Compound & Space group & System & Theory & Remark & Result & lab value \\
\hline
Cd2SnGeAs4 & I-42m & (100) surface, 11.8 Å film & r2SCAN & - & surface energy 0.7 J m⁻² & - \\
tetragonal InAl8 & No. 139 & (001) surface plane, 8.0 Å film & r2SCAN & doubtful & density of states N(E) averaged over approximately EF ± 0.2 eV 0.461 states/eV per atom & - \\
tetragonal MgYGe & No. 139 & Sb dopant on a Ge site (Sb_Ge), 1 in 10 & PBEsol & - & substitution energy -0.4 eV & - \\
triclinic In3Ga2AsSb4 & No. 1 & Mg dopant on an In site (Mg_In) (next to 1 As and 3 Sb), 1 in 9 & optB88-vdW & doubtful: it includes the strain energy of another functional's geometry & substitution energy -0.3 eV & - \\
V2Pt3 & I4/mmm & Ir substituting for Pt (next to 8 Pt and 4 V), 1 in 15 & optB88-vdW & - & density of states N(E) averaged over approximately EF ± 0.4 eV 0.832 states/eV per atom & - \\
monoclinic Lu2PdPtSi2 & No. 7 & - & BEEF-vdW & doubtful: it includes the strain energy of another functional's geometry & energy relative to the composition-weighted average of LuPtSi and LuPdSi in their I41md forms -0.555 meV atom⁻¹ & - \\
rhombohedral In3GaPSb3 & No. 160 & Se dopant on a P site (Se_P), 1 in 4 & LDA & - & density of states N(E) averaged over approximately EF ± 0.4 eV 0.126 states/eV per atom & - \\
hexagonal YRuGa & No. 187 & - & r2SCAN & - & a-axis length 4.330 Å; lattice constant c 3.601 Å & - \\
orthorhombic copper silver sulfide & No. 62 & (100) surface plane, 4.0 Å film & r2SCAN+D3(BJ)-ATM & - & electron affinity (EA) 3.1 eV & - \\
monoclinic YAgS2 & No. 5 & (100) surface plane, 6.6 Å film & r2SCAN & - & ionization potential 6.0 eV & - \\
monoclinic MnFePd2Ni4 & No. 6 & - & PBEsol & - & formation energy from the elements -0.1 eV per atom & - \\
ferroelectric lithium metatantalate & - & Si dopant on an O site (Si_O), 1 in 24 & r2SCAN & - & calculated largest Eg near the Fermi energy 2.629 eV; calculated highest occupied to lowest unoccupied eigenvalue gap 0.599 eV & undoped LiTaO3 (R3c): band gap = 4.7 eV \\
ScHf5N6 & C2/m & neutral Sc-on-Hf antisite (site 1 of 3), 36-atom cell & MVS & - & density of states N(E) averaged over approximately EF ± 0.4 eV 0.273 states/eV per atom & - \\
trigonal FeCo2Ni & No. 156 & - & SOGGA & doubtful: it includes the strain energy of another functional's geometry & formation energy from the elements 0.0 eV per atom & - \\
HfAuZn4 & P6/mmm & (11-20) surface, 4.3 Å film & PBEsol & - & density of states N(E) averaged over approximately EF ± 0.2 eV 0.631 states/eV per atom & - \\
CrMnAl & I4mm & (100) surface, 5.7 Å film & PBEsol & doubtful: the cell's symmetry or starting geometry may have kept it from a lower structure & magnetization M 0.2 μ_B/atom & - \\